Zr₄TaN₇ (space group C2/m, No. 12) was studied in DFT-HSE06, where its net magnetization equals 0.00 μB/atom. KCaVO₄ (space group Cc, No. 9) was studied in DFT-HSE06, where its computed bandgap energy equals 5.68 eV. Ti₂Mo₉Tc (space group P3̄m1, No. 164) was studied in DFT-r2SCAN, where its density equals 9.44 g cm⁻³, its energy relative to competing phases equals 21 meV per atom, its cohesive energy E_c equals 5.67 eV atom⁻¹ and its density of states at the Fermi level equals 0.52 per eV per atom. Within isotropic Eliashberg theory in r²SCAN, Ti3MoC3 (space group Cmcm) is found to have an isotropic Eliashberg T_c of 0.2 K. Within DFT-r2SCAN, Pt₃B₂ (space group R3̄c, No. 167) is found to have a bulk elastic modulus of 256 GPa. Ti₅ON₄ (space group I4/m, No. 87) was studied in DFT-r2SCAN, where its G equals 179 GPa and its elastic modulus (E) equals 442 GPa. Within vdW-DF-cx, TlY₂Te₄ (space group R3̄m, No. 166) is found to have a density of 6.38 g cm⁻³, an energy relative to competing phases of 106 meV per atom and a density of states at the Fermi level of 0.45 per eV per atom. HgCdIn₄Se₈ (space group F4̄3m, No. 216) (temperature: 600, bands: hse06, carriers: holes, doping: 19) was studied in AMSET without the carriers' screening of phonons (r²SCAN's bands fitted to HSE06's, with spin-orbit coupling), where its AMSET thermopower at 600 K for 10¹⁹ cm⁻³ hole doping equals 526 uV/K, its AMSET-calculated p-type power factor maximized over carrier concentration at 600 K equals 7.8 μW/(cm K²), its maximum p-type power factor along the best axis at 600 K from AMSET equals 7.8 μW/(cm K²), its AMSET p-type PF_best/PF_worst at 600 K and the optimal doping for the best axis equals 1.0 and its peak p-type ZT at 600 K with an assumed lattice thermal conductivity equals 0.42. Within DFT-r2SCAN, the (111) facet of Ca₃GaN (space group Pm3̄m, No. 221) is found to have an E_vac − E_F of 3.46 eV. Ga₃AsS₃ (space group Cm, No. 8) was studied in r²SCAN+rVV10, where its density equals 4.08 g cm⁻³, its energy relative to competing phases equals 25 meV per atom and its cohesive energy E_c equals 3.74 eV atom⁻¹. Ga₂Si₃Se₂ (space group P3̄m1, No. 164) was studied in r²SCAN+rVV10, where its density equals 3.99 g cm⁻³, its energy relative to competing phases equals 4 meV per atom and its cohesive energy E_c equals 4.09 eV atom⁻¹. Within r²SCAN+rVV10, the (01-12) surface of NaInSnP2 (space group R3m) is found to have a surface energy σ of 0.69 J/m^2. TiIn₃ (space group I4/mmm, No. 139) was studied in DFT-r2SCAN, where its computed bandgap energy equals 0.00 eV. Within DFT-r2SCAN, 2H-copper aluminum oxide (space group P6₃/mmc, No. 194) (temperature: 300) is found to have a c-axis lattice thermal conductivity at 300 K from the Boltzmann transport equation with r2SCAN of 78.23 W/mK. When CuAlO2 (delafossite, R-3m) is measured, the thermal conductivity is 3.5 W/(m K) (298 K). HgW₆O₁₈ (space group P6, No. 168) was studied in DFT-HSE06, where its computed smallest valence-to-conduction band separation at the same k-point equals 1.18 eV. Within DFT-r2SCAN, CaZn₃O₄ (space group Pmn2₁, No. 31) is found to have a formation energy of -1.99 eV atom⁻¹.